r²SCAN molecular dynamics run on clean W(110) + 4.7 F/nm², recoil ejection of WF from the surface, WF kicked as a unit along the outward surface normal, shared ligands included, bound by 10 W-W, 1 W-F and 1 F-W bonds, W 1.52 Å below the topmost atom, 0.85 nm² supercell, T = 0 K, one 11.75 eV recoil trajectory finished: Δz(WF, t = 175.04 fs) = 3.52 Å, Δz(WF, t = 233.88 fs) = 4.01 Å